DFT results

[WC] chalcopyrite MgSiAs2, ε_biax = -4.5% in the (100) plane: median optical excitation energy = 3.992 eV
[GGA-PBEsol] CdGa2O4 (P-42m): E_form = -1.62 eV per atom; vs expt.: CdGa2O4 (Fd-3m): formation enthalpy = -324.1 kcal/mol (298 K)
[PET-OMAD-S (machine-learned potential)] Ta2MoSi2C5 (P3m1), P3m1 order with 36% unlike pairs: mean atomic volume = 12.3 Å³/atom
[PET-OMAD-S (machine-learned potential)] trigonal Ba2PbBr3I3 (P3): polycrystalline transverse sound velocity = 1.463 km s⁻¹, Debye characteristic temperature from elastic data = 150.4 K